DFT results

Within LAK on r²SCAN geometries, an O atom (bonded to 1 In and 2 Ga at 1.87 to 2.11 Å) in a-InGaZnO$_4$ at a low density of 5.53 g/cm³ (non-defective cell, melt-quench realization 7) (remark: such values missed their lab check; a learned potential made the glass) is found to have a quadrupole coupling C_Q of ¹⁷O of 5.57 MHz.

Within HSE06 on r²SCAN geometries, an O atom (bonded to 1 Ga and 2 Zn; to 1 In, 1 Ga and 2 Zn without the defect; 2.44 Å from the defect) at an O vacancy (charge +2; the missing O was bonded to 4 Zn; nearest metals Zn at 2.0 Å, Zn at 2.1 Å, Zn at 2.2 Å, Zn at 2.8 Å and Zn at 3.3 Å) in amorphous In-Ga-Zn oxide (In:Ga:Zn = 1:1:4) (remark: such values missed their lab check; a learned potential made the glass) is found to have a quadrupole coupling C_Q of ¹⁷O of 4.11 MHz.

An O atom (bonded to 1 In, 1 Ga and 1 Zn; 2.97 Å from the defect) at an O vacancy (charge 0; the missing O was bonded to 2 In, 1 Ga and 1 Zn; nearest metals Ga at 1.6 Å, In at 1.7 Å, Zn at 2.1 Å, In at 2.5 Å and In at 3.5 Å) in amorphous In-Ga-Zn oxide (In:Ga:Zn = 2:3:1) was studied in HSE06 on r²SCAN geometries (remark: such values missed their lab check; a learned potential made the glass), where its quadrupole coupling C_Q of ¹⁷O equals 5.21 MHz.

An O atom (of a hydroxyl; neighbours Zn at 1.92 Å (which has 4 O), Zn at 1.99 Å (5 O); H at 0.964 Å; 0.96 Å from the defect) at interstitial H (charge +1; as a hydroxyl; nearest metals Zn at 2.4 Å, Zn at 2.5 Å, Zn at 2.7 Å, Ga at 3.1 Å and Ga at 3.1 Å) in a-InGaZnO (In:Ga:Zn = 1:2:1) was studied in r²SCAN (remark: such values missed their lab check; a learned potential made the glass; the sign means little, as η is near 1), where its quadrupole coupling C_Q of ¹⁷O equals 7.51 MHz and its field-gradient asymmetry η equals 0.85.

Within HSE06 on r²SCAN geometries, an O atom (bonded to 4 Zn; 3.32 Å from the defect) at an O vacancy holding one H (charge +1; as H on metal; the missing O was bonded to 1 Ga and 2 Zn; nearest metals Zn at 1.7 Å, Zn at 1.8 Å, Ga at 2.6 Å, Zn at 3.1 Å and Ga at 3.2 Å) in a-InGaZnO (In:Ga:Zn = 1:1:2) (remark: such values missed their lab check; a learned potential made the glass) is found to have a quadrupole coupling C_Q of ¹⁷O of -1.47 MHz.

Within LAK on r²SCAN geometries, an O atom (bonded to 1 Ga and 3 Zn; 3.84 Å from the defect) at interstitial H (charge -1; as a hydroxyl; nearest metals Zn at 2.4 Å, Zn at 2.4 Å, Zn at 2.4 Å, Ga at 2.9 Å and Zn at 2.9 Å) in amorphous Ga-Zn oxide (Ga:Zn = 1:5) (remark: such values missed their lab check; a learned potential made the glass; metals trap two of the electrons, and in HSE06 such forms are almost never as stable as charge +1; the sign means little, as η is near 1) is found to have a quadrupole coupling C_Q of ¹⁷O of -1.66 MHz.

An O atom (bonded to 2 In and 1 Ga; 3.99 Å from the defect) at an O vacancy (charge +2; the missing O was bonded to 4 In; nearest metals In at 2.1 Å, In at 2.5 Å, In at 2.6 Å, In at 2.7 Å and Zn at 3.6 Å) in a-InGaZnO (In:Ga:Zn = 2:1:1) was studied in HSE06 on r²SCAN geometries (remark: such values missed their lab check; a learned potential made the glass), where its quadrupole coupling C_Q of ¹⁷O equals 5.14 MHz.

Within LAK on r²SCAN geometries, an O atom (bonded to 1 In and 2 Ga; 3.25 Å from the defect) at an O vacancy (charge 0; the missing O was bonded to 3 In; nearest metals In at 1.8 Å, In at 2.0 Å, In at 2.0 Å, Ga at 3.2 Å and In at 3.6 Å) in amorphous In-Ga oxide (In:Ga = 1:1) (remark: such values missed their lab check; a learned potential made the glass) is found to have a quadrupole coupling C_Q of ¹⁷O of 6.31 MHz.

An O atom (bonded to 3 In and 1 Zn at 2.05 to 2.26 Å) in a-InGaZnO (In:Ga:Zn = 4:2:3) (non-defective cell, melt-quench realization 1) was studied in r²SCAN (remark: such values missed their lab check; a learned potential made the glass), where its quadrupole coupling C_Q of ¹⁷O equals -2.37 MHz and its field-gradient asymmetry η equals 0.25.

Within HSE06 on r²SCAN geometries, an O atom (bonded to 2 In and 2 Zn; to 2 In and 3 Zn without the defect; 3.38 Å from the defect) at an O vacancy (charge +2; the missing O was bonded to 1 In and 3 Zn; nearest metals Zn at 2.0 Å, Zn at 2.2 Å, Zn at 2.5 Å, In at 2.6 Å and Zn at 3.4 Å) in amorphous In-Zn oxide (In:Zn = 1:1) (remark: such values missed their lab check; a learned potential made the glass) is found to have a quadrupole coupling C_Q of ¹⁷O of -2.03 MHz.

An O atom (bonded to 2 In and 1 Ga; to 3 In and 1 Ga without the defect; 2.10 Å from the defect) at interstitial H (charge -1; as a hydroxyl; nearest metals Ga at 2.4 Å, In at 2.5 Å, In at 2.8 Å, Ga at 2.9 Å and Ga at 3.0 Å) in amorphous ternary oxide containing indium and gallium in a mole ratio of 1 to 2 was studied in HSE06 on r²SCAN geometries (remark: such values missed their lab check; a learned potential made the glass; it may ionize in a larger cell; metals trap two of the electrons, and in HSE06 such forms are almost never as stable as charge +1), where its quadrupole coupling C_Q of ¹⁷O equals 2.60 MHz.

An O atom (neighbours Zn at 2.03 Å (which has 4 O), In at 2.16 Å (5 O), In at 2.21 Å (5 O), In at 2.47 Å (6 O); 2.4 Å from the defect) at interstitial H (charge -1; as H on metal; nearest metals In at 1.8 Å, In at 1.9 Å, Zn at 2.9 Å, In at 3.0 Å and Zn at 3.4 Å) in amorphous ternary oxide containing indium and zinc in a mole ratio of 2 to 1 was studied in r²SCAN (remark: such values missed their lab check; a learned potential made the glass; usually not the lowest form at this charge; the sign means little, as η is near 1), where its quadrupole coupling C_Q of ¹⁷O equals 2.68 MHz and its field-gradient asymmetry η equals 0.94.

Within r²SCAN with semicore states, an O atom (bonded to 1 In, 1 Ga and 2 Zn at 1.84 to 2.19 Å) in a-InGaZnO (In:Ga:Zn = 1:3:2) (non-defective cell, melt-quench realization 2) (remark: such values missed their lab check; a learned potential made the glass) is found to have a quadrupole coupling C_Q of ¹⁷O of -2.81 MHz.

Within LAK on r²SCAN geometries, an O atom (bonded to 3 In and 1 Zn at 1.90 to 2.35 Å) in amorphous In-Ga-Zn oxide (In:Ga:Zn = 3:1:2) (defect-free, quenched sample 3) (remark: such values missed their lab check; a learned potential made the glass) is found to have a quadrupole coupling C_Q of ¹⁷O of 1.82 MHz.

Within HSE06 on r²SCAN geometries, an O atom (bonded to 4 Zn at 1.91 to 1.99 Å) in a-InGaZnO (In:Ga:Zn = 1:3:6) (non-defective cell, melt-quench realization 1) (remark: such values missed their lab check; a learned potential made the glass) is found to have a quadrupole coupling C_Q of ¹⁷O of 2.78 MHz.

An O atom (bonded to 4 In; 2.76 Å from the defect) at interstitial H (charge -1; as a hydroxyl; nearest metals In at 2.5 Å, In at 2.6 Å, In at 2.7 Å, Zn at 2.8 Å and In at 2.8 Å) in amorphous In-Ga-Zn oxide (In:Ga:Zn = 3:1:1) was studied in LAK on r²SCAN geometries (remark: such values missed their lab check; a learned potential made the glass; metals trap two of the electrons, and in HSE06 such forms are almost never as stable as charge +1; includes a lasting rearrangement of the glass), where its quadrupole coupling C_Q of ¹⁷O equals 1.82 MHz.

An O atom (bonded to 4 In; 3.74 Å from the defect) at an O vacancy holding two H (charge 0; as two H on metals; the missing O was bonded to 3 In; nearest metals In at 1.9 Å, In at 2.1 Å, In at 2.1 Å, In at 3.7 Å and In at 3.7 Å) in amorphous ternary oxide containing indium and gallium in a mole ratio of 3 to 1 was studied in LAK on r²SCAN geometries (remark: such values missed their lab check; a learned potential made the glass), where its quadrupole coupling C_Q of ¹⁷O equals -1.72 MHz.

Within LAK on r²SCAN geometries, an O atom (bonded to 3 In and 1 Zn at 1.94 to 2.32 Å) in a-InGaZnO (In:Ga:Zn = 2:1:3) (non-defective cell, melt-quench realization 1) (remark: such values missed their lab check; a learned potential made the glass; the sign means little, as η is near 1) is found to have a quadrupole coupling C_Q of ¹⁷O of 2.02 MHz.

Within r²SCAN, an O atom (bonded to 1 In and 3 Zn; 3.40 Å from the defect) at an O vacancy (charge +2; the missing O was bonded to 2 In and 2 Zn; nearest metals In at 2.1 Å, Zn at 2.6 Å, Zn at 2.6 Å, In at 2.7 Å and Zn at 3.2 Å) in amorphous ternary oxide containing indium and zinc in a mole ratio of 1 to 3 (remark: such values missed their lab check; a learned potential made the glass; includes a lasting rearrangement of the glass) is found to have a quadrupole coupling C_Q of ¹⁷O of -2.40 MHz and a field-gradient asymmetry η of 0.50.